α-cristobalite SiO2(101) slab bearing 4.9 single silanols (≡Si-OH) per square nanometer of surface, band of the antisymmetric N-H stretch of weakly hydrogen-bonded NH2 bonded to N (one mode per cell) at the reacting site after the step O-MoCl4* + N2H4 → O-MoCl3(NHNH2)* + HCl (earlier: MoCl5 binds at O-H and loses Cl as HCl), 1.6 nm² cell / rev-vdW-DF2 (remark: the product may have lower forms) / mean bond length ⟨r⟩ of the stretching bonds: 1.022 angstrom